Computed values

4H-SiC, $\mathrm{P_{Si}}$–$\mathrm{H_{i}}$ center, charge-state-specific ground-state geometry by HSE06 (remark: not checked against measurements) -> lowest principal elastic dipole moment at charge 0 (positive sign: defect expands the lattice) -1.8 eV, intermediate eigenvalue of the elastic dipole tensor in charge state 0 (positive for lattice expansion) 0.0 eV, elastic dipole tensor, max. principal value (q = 0, > 0 for expansion) 1.9 eV
diamond cubic Si, $\mathrm{O_{Si}}$, charge-state-specific ground-state geometry by r²SCAN -> lowest principal value of the force dipole tensor at defect charge q = -1, Fermi level at the top of the valence band (positive when it dilates the crystal) -16.3 eV, middle principal elastic dipole moment at charge -1, Fermi level at VBM (sign convention: positive expands the crystal) -5.3 eV, highest principal component of the elastic dipole tensor, P$_{max}$ (charge state -1, Fermi level at the valence band maximum, positive for expansion of the host) 1.3 eV
monoclinic ZrO$_2$, $\mathrm{F_{O}}$–$\mathrm{H_{i}}$ center, charge-state-specific ground-state geometry by r²SCAN (remark: not checked against measurements) -> lowest principal elastic dipole moment at charge 0 (positive sign: defect expands the lattice) -2.1 eV, intermediate eigenvalue of the elastic dipole tensor in charge state 0 (positive for lattice expansion) 1.5 eV, elastic dipole tensor, max. principal value (q = 0, > 0 for expansion) 5.6 eV
alpha-Al2O3 [R-3c], interstitial Cu, in its lowest form at each charge by r²SCAN (remark: the supercell may bias an open shell's anisotropy; not checked against measurements) -> lowest principal value of the force dipole tensor at defect charge q = +2, Fermi level at the top of the valence band (positive when it dilates the crystal) 6.8 eV, middle principal elastic dipole moment at charge +2, Fermi level at VBM (sign convention: positive expands the crystal) 10.7 eV, highest principal component of the elastic dipole tensor, P$_{max}$ (charge state +2, Fermi level at the valence band maximum, positive for expansion of the host) 38.8 eV